At the ωB97M-V/SMD//B3LYP-D4 level, the rupture of the Si–Cl bond of the post-halogen-etch silicon model cluster Si(SiH₃)₃–Cl by HF(aq) (microsolvated by 2 extra waters, 1 mol/L etchant, associative route) (remark: this method missed its lab check) shows a relative Gibbs energy of the pre-reactive complex (25 °C, separated reactants as zero) of 30.3 kJ/mol, a Gibbs energy of activation for TS1 measured from the separated reactants (Si-F formation and H transfer, 25 °C) of 33.1 kJ/mol, a G(adduct intermediate) − G(separated reactants) at 25 °C of 25.4 kJ/mol, a ΔG(separated reactants → TS2) for Si–Cl bond cleavage with transfer of hydrogen at 25 °C of 58.2 kJ/mol and a relative free energy of the product complex (PC) at 25 °C, with the sum of the isolated reactants set to zero of 9.2 kJ/mol.
At the r2SCAN meta-GGA level, a Ga atom (bonded to 5 O; to 4 O without the defect; 3.53 Å from the defect) at interstitial H (charge -1; as H on metal; nearest metals Ga at 1.5 Å, Ga at 2.4 Å, Ga at 3.1 Å, Ga at 3.2 Å and Ga at 3.3 Å) in Ga₂O₃ in the amorphous state (remark: not checked against measurements; a learned potential made the glass; usually not the lowest form at this charge; without the cell's charged background, about 0.2 eV higher per unit of positive charge; with the core hole its sign may differ) shows an initial-state Ga 1s core-level shift (CLS) from the mean Ga binding energy in the defect-free film of -0.14 eV and an initial-state Ga 1s core-level shift (CLS) from the same atom's binding energy in the pristine structure of -0.61 eV.
At the BEEF-vdW on rev-vdW-DF2 geometries level, an ordered monolayer of the alcohol C18H38O (R-OH → RO* + H*, R = octadecyl, H* on a surface anion) on clean MgO(100) surface (remark: this kind of calculation missed its lab check; at one density or more, protons moved, so the layer isn't quite the equation's product) shows a grafting density σ with minimum energy per molecule (σ = 3.25, 3.79 or 4.55) of 4.55 molecules/nm².
At the DFT (PBEsol) level, the band of the bend of OH bonded to In and Zn (the lower in wavenumber of 2 such; one mode per cell) at the reacting site after the step O-H* + O-AlMe2* → (O)2AlMe* + CH4 (earlier: AlMe3 monomer binds at O-H and loses Me as CH4) on a-InGaZnO₄ terminated by OH at an areal density of 6.9 nm⁻² (A_cell = 1.2 nm²) (remark: not checked against measurements; one small patch, and a learned potential made the glass; another conformer than in r2SCAN+rVV10; the product may have lower forms; less sure, as it couples to atoms that were held) shows an IR intensity per cell with the field normal to the surface of 15 km/mol.